Simulation summary

Calculations on the (210) surface of MgAuGa in Pnma with r²SCAN yield a vacuum work function of 4.2 eV.
Calculations on Cs2NiInO4 in Cmc21 with r2SCAN+U yield a bulk elastic modulus of 38 GPa.
Measurements on CdS (F-43m) find a band gap of 2.4 eV (sphalerite). Calculations on zinc-blende cadmium sulfide with HSE06 yield a computed energy gap of 2.1 eV.
Calculations on ScInO in R-3m with r²SCAN yield a hyperbolic bandwidth of 0.64 eV, a CIE 1976 a,b chroma of 6, a lightness in CIE L*a*b* colour space of 79, a redness (a*) of 3, a CIELAB b* of -5 and a minimum plasma energy over polarizations of 1.62 eV.
With r²SCAN, we obtain for AcBe₂O₅Sm in C2, #5 a D_calc of 7.70 g/cc and an energy relative to the most stable decomposition products of 44 meV atom⁻¹.
With r2SCAN+rVV10, we obtain for O₂₀SbV₇ in P1, #1 an E_f of -2.3 eV/atom.
With r²SCAN, we obtain for BeNi₂Si in Fm3̄m, #225 a bulk elastic modulus of 218 GPa.
Calculations on 2H delafossite AlAuO₂ (temperature: 300, grain: 20) with Boltzmann equation in r2SCAN yield an orientation-averaged phonon thermal conductivity at 300 K from r²SCAN Boltzmann transport calculations of 38.19 W/(m·K), a r2SCAN BTE phonon thermal conductivity κph in the direction of poorest heat conduction at 300 K of 35.19 W/(m·K), a ratio of maximum to minimum directional lattice thermal conductivity at 300 K from the Boltzmann transport equation with the r2SCAN functional of 1.13, an average phonon linewidth-to-frequency ratio at 300 K from the Boltzmann transport equation with r2SCAN of 0.79 %, a coherence fraction κC/(κP + κC) at 300 K from r2SCAN BTE calculations of 0.57 % and a r2SCAN orientationally averaged lattice thermal conductivity κ_lat for 20 nm grains at 300 K of 12.3 W/(m·K).
Calculations on Li₈N₈TaTi₃ in P3̄m1, #164 (double counting: following, bands: r2scan, kelvin: 600, wavelength: 5000) with r2SCAN+DMFT at 600 K with no U on the anions, paramagnetic, from the conductivity under 0.5 eV yield a DMFT plasma energy from the partial conductivity sum rule with a cutoff of 0.5 eV of 2.48 eV.
Calculations on CrO₆SbZr in P3̄1c, #163 with r2SCAN+U yield a total magnetic moment per atom of 0.0 μB per atom.
With r2SCAN+rVV10, we obtain for Pt₃SbSn₂ in Cmcm, #63 a total magnetic moment per atom of 0.0 μB per atom.
With r²SCAN, we obtain for As₂Ga₄NiRb in R3̄m, #166 (spin-orbit: if heavy) a phonon contribution to the resistivity at T = 300 K along the best-conducting axis of 16.68 μΩ-cm, a maximum-to-minimum directional resistivity ratio of 122.22, a phonon-limited resistivity at 77 K from the Ziman formula (r2SCAN, including any spin-orbit correction) of 3.88 μΩ-cm, a r2SCAN phonon-limited temperature coefficient of resistivity α at 300 K with any correction for spin-orbit coupling of 0.363 % per K, an electron transport relaxation time τtr at 300 K (Drude model, r2SCAN, incl. any SOC correction) of 19.3 fs and a Drude plasma energy at the r2SCAN level, with any correction for the spin-orbit interaction of 3.19 eV.